Simulation summary

In₂BiP [No. 122] by r2SCAN+rVV10 -> shear modulus 24 GPa, Young's modulus 62 GPa
K₂Mg₂Si₂O₇ [No. 162] by MPB, on r2SCAN with the gap of HSE06 -> shortest wavelength at which a waveguide's dispersion is anomalous 576 nm
Sr₂VN₃ [No. 15] by r2SCAN meta-GGA -> volume 16.1 Å³ per atom
mitrofanovite Pt3Te4 [R-3m] by r2SCAN+D4 -> magnetic moment 0.00 μB per atom
Be2PbGeSb4 [I-4] by r2SCAN meta-GGA -> bulk modulus 52 GPa
orthorhombic ZnSiN₂ [No. 33], (1 2 0)-oriented surface by r2SCAN+rVV10 -> surface energy 2.46 J/m²
C14 MgCo₂ [No. 194] by r2SCAN meta-GGA -> formation energy 0.02 eV per atom
Mg₅SeS₄ [No. 87], temperature: 600, bands: hse06, carriers: electrons, doping: 19 by derived from AMSET without the carriers' screening of phonons (r2SCAN's bands fitted to HSE06's, with spin-orbit coupling), and from the phonons' Boltzmann equation (r2SCAN+rVV10) -> peak figure of merit with electrons at 600 K for the lattice scaled from 300 K 0.108
Sb₄O₅Cl₂ [No. 14] by rev-vdW-DF2 -> density 4.84 g/cm³, energy above competing phases -2 meV/atom; vs expt.: density = 5 g/cm³
Mg₄CoCu₃ [No. 25] by r2SCAN meta-GGA -> volume 15.7 Å³ per atom
HfSiO4 [I41/amd] by HSE06 with spin-orbit coupling -> calculated band gap 7.24 eV; vs expt.: HfSiO4 (amorphous): band gap = 6.0 eV
Ba2ZnSb2 [Ibam] by r2SCAN+rVV10 -> bulk modulus 37 GPa
Tm5Ti3N8 [R-3m] by r2SCAN meta-GGA (remark: 4f moments left out) -> magnetic moment 0.00 μB per atom
Al₃BN₄ [No. 8] by GW (G₀W₀@r2SCAN) -> calculated band gap 5.98 eV
RbKSbF₅ [No. 63] by HSEsol -> calculated least direct gap 6.03 eV, calculated band gap with spin-orbit coupling 6.00 eV, density 3.95 g/cm³, energy above competing phases -2 meV/atom
V₂O₅ [No. 12] by at 0 K, the Pockels tensor -> largest clamped Pockels coefficient r 0.00 pm/V, largest clamped n³r over the permittivity along the field 0.00 pm/V, clamped n³r in the best direction 0.0 pm/V
AlAs by G₀W₀@r2SCAN (with r2SCAN's spin-orbit coupling added) -> calculated least direct gap by G0W0 with spin-orbit coupling 3.16 eV, calculated excess of the least direct gap over the band gap by G0W0 with spin-orbit coupling 0.81 eV
Tb3P2S [Immm] by r2SCAN meta-GGA -> density 7.02 g/cm³, energy above competing phases -7 meV/atom, states at Fermi level 0.23 per eV per atom
In5Bi3 [I4/mcm] by r2SCAN+rVV10 -> density 8.81 g/cm³, energy above competing phases 55 meV/atom, cohesive energy 2.57 eV/atom, states at Fermi level 0.49 per eV per atom
ilmenite CdTiO₃ [No. 148] by r2SCAN meta-GGA -> lattice thermal conductivity in its best direction at 300 K by the Boltzmann equation in r2SCAN 6.47 W/(m K)
GaS [No. 160] by HSE06+D3 -> magnetic moment 0.00 μB per atom
LaS3 [Cmcm] by rev-vdW-DF2 -> density 4.44 g/cm³, energy above competing phases 229 meV/atom, states at Fermi level 0.20 per eV per atom
Ir3Si [I4/mcm], (001) surface by GGA-PBEsol -> surface energy 2.94 J/m²
K₄BeP₂ [No. 166], temperature: 300 by Boltzmann equation in PET-MAD, on a structure that the potential relaxed and DFT didn't -> mean lattice thermal conductivity at 300 K by the Boltzmann equation in a learned potential 1.43 W/(m K), lattice thermal conductivity in its best direction at 300 K by the Boltzmann equation in a learned potential 1.43 W/(m K), lattice thermal conductivity in its worst direction at 300 K by the Boltzmann equation in a learned potential 1.42 W/(m K), ratio of the best direction's lattice thermal conductivity to the worst's at 300 K by the Boltzmann equation in a learned potential 1.00, mean lattice thermal conductivity with one isotope of each element at 300 K by the Boltzmann equation in a learned potential 1.43 W/(m K), mean width of the phonons, as a share of their frequency, at 300 K by the Boltzmann equation in a learned potential 4.41 %
AgZnInSe₃ [No. 8] by HSE06 hybrid DFT -> calculated band gap 0.92 eV
Mg₂SnGeN₄ [No. 31] by Boltzmann equation in r2SCAN -> share of the lattice thermal conductivity that is tunnelling between modes at 300 K by the Boltzmann equation in r2SCAN 0.00 %, ratio of the lattice thermal conductivity in r2SCAN at 300 K in the best direction to that in the worst 1.4, lattice thermal conductivity in r2SCAN at 300 K in the worst direction 42.19 W/(m K), mean width of the phonons, as a share of their frequency, in r2SCAN at 300 K 0.4 %, mean lattice thermal conductivity at 300 K by the Boltzmann equation in r2SCAN 51.97 W/(m K)
ZrSnO₄ [No. 65] by Boltzmann equation in r2SCAN+rVV10 -> share of the lattice thermal conductivity that is tunnelling between modes at 300 K by the Boltzmann equation in r2SCAN 1.31 %, ratio of the best direction's lattice thermal conductivity to the worst's at 300 K by the Boltzmann equation in r2SCAN 1.60, lattice thermal conductivity in its worst direction at 300 K by the Boltzmann equation in r2SCAN 25.02 W/(m K), mean width of the phonons, as a share of their frequency, at 300 K by the Boltzmann equation in r2SCAN 1.25 %, mean lattice thermal conductivity in r2SCAN with dispersion forces at 300 K 30.5 W/(m K)
CoCu₃Al₄ [No. 123] by r2SCAN meta-GGA -> volume 12.5 Å³ per atom
HfZrO4 [P21] by HSE06 hybrid DFT -> calculated band gap 5.71 eV
NaMgSb [P4/nmm] by HSE06 hybrid DFT -> calculated least direct gap 1.72 eV
TaAs₆O₁₂ [No. 148] by r2SCAN meta-GGA -> formation energy -1.53 eV per atom
tetragonal SrSnO3 [I4/mcm], (100) surface by r2SCAN meta-GGA -> surface energy 1.36 J/m²